Computed values

HISS run on NiRu₂Mo₃ [P-6m2, No. 187], V_Ru (q = 0) defect, 54-atom supercell finished: average DOS within approximately ±0.4 eV of the Fermi level = 0.614 states/eV per atom
SevenNet-0 (machine-learned potential) run on SrLaCo [Cmcm] (remark: doubtful: it relaxed to a cell whose proportions differ from the given one's by over 8%) finished: V/N = 33.6 Å^3/atom
optPBE-vdW run on SrBa₃O₄ [Amm2, No. 38] finished: effective mass of electrons = 0.44 m_e
vdW-DF2 run on Ca2RhF8 [C2/m] finished: net magnetic moment μ = 0.09 Bohr magnetons per atom
TASK run on Ca₂SnO₄ (dicalcium stannate) [Imma, No. 74], vanadium incorporated on the tin sublattice, substituted fraction x = 1/4 finished: calculated ε(lowest unoccupied) − ε(highest occupied) = 1.368 eV
HSE06 hybrid DFT run on Mg2Cd3STe4 [Cm], Au substituting for Mg, 1 in 6 finished: calculated maximum gap around the Fermi energy = 1.460 eV, calculated ε(lowest unoccupied) − ε(highest occupied) = 0.000 eV
r2SCAN meta-GGA run on BaMgAu2Ga [I-4m2], Cd substituting for Au, 1 in 10 finished: a-axis length = 4.498 Å, c = 12.01 Å, ⟨d⟩ from the doped site to its 5 NNs = 2.849 Å, relative change in volume per atom = 1.231 %
HSE06 hybrid DFT run on PdMnP [P31m, No. 157], V_P (q = 0) defect (9-fold site), 27 atoms per supercell, pure elements as reference (remark: doubtful: it includes the strain energy of another functional's geometry) finished: energy of formation = 1.53 eV
PET-OMat-S (machine-learned potential) run on SrPtAl6 [P4/mmm], Cu substituting for Pt, 1 in 4 finished: energy of substitution = 2.19 eV
r2SCAN meta-GGA run on AlNiTh [P31m, No. 157], Pb_Al defect, substituted fraction x = 1/9 finished: average DOS within approximately ±0.4 eV of the Fermi level = 0.530 states/eV per atom
r2SCAN meta-GGA run on Mg2InCuAl3Ge2 [Amm2] finished: reflectance (589 nm) = 68.72 %, n(589 nm) = 3.802, imaginary part of the refractive index at 589 nm = 5.055, n(193 nm) = 0.473, imaginary part of the refractive index at 193 nm = 2.296
GAM run on GaIrTiMg [F-43m, No. 216] finished: m_h* (harmonic average over directions) = 0.818 m_e
r2SCAN meta-GGA run on Ti₃Zn₂O₈ [C2/m, No. 12], V_Ti (q = 0) defect (site 1 of 2), 26-atom supercell finished: total spin moment per cell = 4 Bohr magnetons, highest spin magnetic moment among all atomic sites = 0.606 Bohr magnetons
HSE06 hybrid DFT run on Ru₃TaB [Pm-3m, No. 221], Ruᵢ (q = 0) defect, 40-atom supercell finished: average DOS within approximately ±0.4 eV of the Fermi level = 0.256 states/eV per atom
r2SCAN meta-GGA run on Sc4Hf3ZrN8 [R-3m], P substituting for N (next to 2 Hf, 3 Sc and 1 Zr), 1 in 16 (remark: doubtful) finished: energy of substitution = 3.54 eV
HSE06 hybrid DFT run on ZnBa₂ [I4/mmm, No. 139], (110) slab, film thickness 14.3 Å finished: work function = 2.49 eV
MACE-MPA-0+D3(BJ) (machine-learned potential) run on BeGePAs [Cc, No. 9], Si_P defect, substituted fraction x = 1/8 finished: energy of substitution = 1.20 eV
DFT (PBEsol) run on Pt4PdCu7 [P-3m1] finished: heat of formation = -0.11 eV atom⁻¹
rMS-RPBEl run on D019 GaFe₃, Co_Ga defect, substituted fraction x = 1/6 finished: average DOS within approximately ±0.4 eV of the Fermi level = 0.746 states/eV per atom, spin polarisation of the electronic states near the Fermi level = -49.27 %, total spin moment per cell = 45.33 Bohr magnetons, highest spin magnetic moment among all atomic sites = 2.537 Bohr magnetons
DFT-LDA run on SnGeO3 [Cmcm] (remark: doubtful: it includes the strain energy of another functional's geometry) finished: heat of formation = -1.67 eV atom⁻¹
r²SCAN+SOC run on W₃HfC₄ [C2/m, No. 12], (010) slab, film thickness 7.8 Å (remark: doubtful: it includes the strain energy of another functional's geometry) finished: surface energy γ = 2.93 J/m^2
HSE06 hybrid DFT run on As₁₄Au₂Te₁₉ [P1, No. 1], distant dopant pair finished: calculated ε(lowest unoccupied) − ε(highest occupied) = 0.000 eV
r²SCAN-L run on Sr₂RaS₃ [P-3m1, No. 164] finished: effective mass of electrons = 0.46 m_e
r²SCAN-L run on hexagonal C40 titanium disilicide finished: average DOS within approximately ±0.2 eV of the Fermi level = 0.417 states/eV per atom